Q: What does r2SCAN give for the complex formed by a Si-on-In substitution and a P monovacancy in zinc-blende InP (charge state +1, Cs symmetry)?
A: The mean distance from Si to 3 P neighbours (for the defect's Si, 64-site cell, one k-point) is 2.282 Å and the net spin moment is 1 μB.